Simulation summary

Rh2CuAl5 (Pm) was studied in DFT (PBEsol), where its mean distance from the Rh site to its 13 nearest neighbours equals 2.747 Å.